DFT results

| compound | space group | case | method | result |
|---|---|---|---|---|
| Al3IrTa2 | P63/mmc, no. 194 | (10-10) facet, 4.4 Å thick | r2SCAN meta-GGA | mean distance to the nearest neighbour 2.521 Å; distance between the film's outermost nuclei 3.031 Å; shortest distance between two atoms 2.470 Å |
| Au12CrMo2 | I4/m, no. 87 | - | r2SCAN meta-GGA | formation energy 0.12 eV/atom |
| AgGa2LaRh | Cmme, no. 67 | gold substitutional on silver, sublattice concentration 1/6 | r²SCAN+SOC | density of states within about 0.4 eV of the Fermi level 0.494 states/eV per atom |
| Br8Nb3 | - | neutral vacant bromine site (site 2 of 4) in a sheet, 33-atom simulation cell | r2SCAN meta-GGA | height between the outermost atoms 3.824 Å; mean outward shift of the defect site's first shell of neighbours 0.138 Å; largest shift of a host atom 0.145 Å |
| UAg2Tl2Se4 | C2/m | (010) surface, 4.2 Å film | PET-OMat-S (machine-learned potential) | surface energy 0.32 J/m2 |
| ZrCu2Ga | P63/mmc | (10-10) surface, 7.2 Å film | HSE06 hybrid DFT | density of states within about 0.2 eV of the Fermi level 0.389 states/eV per atom |
| Ga2Al4AsSb5 | Pmm2 | - | r2SCAN meta-GGA | lattice constant a 4.304 Å; lattice constant b 12.93 Å; lattice constant c 6.064 Å |
| TaWRu6 | P4/mmm | neutral W-on-Ru antisite (next to 8 Ru, 2 Ta and 2 W), 32-atom cell, from the pure elements | r2SCAN meta-GGA | formation energy 0.69 eV |